Formula	Space group	measured	Theory	Result
Ag2Pd3Pt	No. 11	-	r2SCAN	nearest neighbours (Pd–Pt) 2.77 Å; nearest neighbours (Ag–Ag) 2.78 Å; nearest neighbours (Pd–Pd) 2.78 Å
Ge	No. 136	Ge (Fd-3m): refractive index 4.05 (at 3000 nm, 293 K); Ge (amorphous): refractive index 4 (long-wavelength limit)	r2SCAN shifted to the HSE06 gap	refractive index at 589 nm (across c) 5.18; refractive index at 589 nm (along c) 5.04
I6KLuRb2	No. 225	-	r2SCAN+rVV10	energy of formation -1.6 eV/atom
InO6TaV	No. 15	-	r2SCAN+U	energy of formation -2.6 eV/atom
Au2Cu9Pt	No. 123	-	r2SCAN	electrons per atom (filled shells, Pt 5d) 9.3; band centre from the Fermi level (filled shells, Pt 5d) -3.33 eV; electrons per atom (filled shells, Cu 3d) 9.8; band centre from the Fermi level (filled shells, Cu 3d) -2.68 eV; electrons per atom (filled shells, Au 5d) 9.7; band centre from the Fermi level (filled shells, Au 5d) -5.25 eV
Li2CuAsO4	Pmn21	-	r2SCAN shifted to the HSE06 gap	computed onset above band gap 0.34 eV; onset of direct absorption at 10 per μm 4.58 eV; direct absorption at 589 nm 0.00 per μm; efficiency of an ideal solar cell 0.5 μm thick by direct absorption 5.4 %
ordered Mg0.5Zn0.5In	No. 166	-	r2SCAN	plasma frequency 7.66 eV; rms Fermi velocity 12.7 ×10⁵ m/s; resistivity times mean free path 11.2 ×10⁻¹⁶ Ω m²; lowest plasma frequency 6.01 eV; highest plasma frequency 8.37 eV; resistivity times mean free path along best axis 9.59 ×10⁻¹⁶ Ω m²
HfNiAs	Pnma	-	r2SCAN	energy of formation -0.8 eV/atom